DFT results

intermetallic Zr5Ga in Cmmm, #65 was studied in SOGGA11 (remark: doubtful: the average over energy may be far from the value at the Fermi level itself, and can even change the other way), where its D(E) averaged from about 0.2 eV below to about 0.2 eV above E_F equals 1.137 states/eV per atom.